First-principles data

hybrid DFT (HSE06) predicts that Co at the Ni position (Co_Ni) (12-fold site) in Ni5 Si1 Ti1 in P4/mmm (1-in-20 replacement) has a substitutional energy of 0.5 eV.
r2SCAN+SOC gives the (100) face of Hf2 Sc1 Si2 in P4/mbm (slab thickness = 3.5 Å) a WF of 3.6 eV.